Within r2SCAN-L, Ta2Mo5 (I4/mmm) is found to have a density of states within about 0.2 eV of the Fermi level of 0.554 states/eV per atom.